Compound	Space group	Functional	E_form [eV atom⁻¹]	measured
Co4Pt3	Cmmm, #65	r²SCAN	-0.09	-
Rb2Zn3S4	Ibam, #72	r2SCAN+rVV10	-1.16	-
Li3In2AlTe6	I-42d	r2SCAN+rVV10	-0.77	-
Cu2HgSiSe4	Pmn21	r²SCAN	-0.35	-
LiGa3Al2Te2Se6	C2, #5	r2SCAN+rVV10	-0.80	-
Nd2MgNi2	P4/mbm, #127	r²SCAN	-0.25	-
CuAlF4	P21/c, #14	r²SCAN	-2.91	-
YAlTe3	Cmc21	r2SCAN+rVV10	-1.08	-
CsNa4LiLu10O18	C2/m	r²SCAN	-3.25	-
Hf2TaNbC4	R-3m	r²SCAN	-0.91	-
La3Ti4O12	Im-3, #204	r²SCAN	-3.56	-
inverse spinel copper(II) gallate	Imma, #74	r2SCAN+U+rVV10	-1.78	CuGa2O4 (Fd-3m): formation enthalpy = -1.8182 eV/atom (298 K)